Computed values

At the r2SCAN meta-GGA level, Nb4LaKO12 (Pmn21, #31) shows a separation between the self-trapped electron level and the bottom of the conduction band of 0.69 eV and an E_ST (electron) of 0.08 eV. At the r2SCAN meta-GGA level, fergusonite LaNbO4 (C2/c) shows a separation between the self-trapped electron level and the bottom of the conduction band of 1.70 eV and an E_ST (electron) of 0.70 eV. According to r2SCAN meta-GGA, TaSnGaO6 (Pbcn, #60) has a separation between the self-trapped electron level and the bottom of the conduction band of 1.48 eV and an E_ST (electron) of 0.37 eV. At the r2SCAN meta-GGA level, V2TiO7 (C2/c, #15) shows a separation between the self-trapped electron level and the bottom of the conduction band of 0.75 eV and an E_ST (electron) of 0.22 eV. According to r2SCAN meta-GGA, Sr2WO5 (Pnma) has a separation between the self-trapped electron level and the bottom of the conduction band of 1.14 eV and an E_ST (electron) of 0.45 eV. At the r2SCAN meta-GGA level, Hf4As8O27 (P1, #1) shows a separation between the self-trapped electron level and the bottom of the conduction band of 2.78 eV, an E_ST (electron) of 1.40 eV and an electron self-trapping energy at a metal or metalloid site of 1.40 eV. At the r2SCAN meta-GGA level, lanthanum orthotellurate (P1, #1) shows a separation between the self-trapped electron level and the bottom of the conduction band of 2.77 eV, an E_ST (electron) of 1.35 eV and an electron self-trapping energy at a metal or metalloid site of 1.35 eV. At the r2SCAN meta-GGA level, AlBiBa2O6 (R-3m, #166) shows a separation between the self-trapped electron level and the bottom of the conduction band of 1.19 eV and an E_ST (electron) of 0.27 eV. According to r2SCAN meta-GGA, MgWO4·H2O (P-1) has a separation between the self-trapped electron level and the bottom of the conduction band of 2.62 eV, an E_ST (electron) of 1.25 eV and a depth of the self-trapped electron level on W of 2.62 eV. At the r2SCAN meta-GGA level, K4Mo2O6S2·3H2O (C2/c, #15) shows a separation between the self-trapped electron level and the bottom of the conduction band of 1.80 eV, an E_ST (electron) of 0.81 eV and a depth of the self-trapped electron level on Mo of 1.80 eV.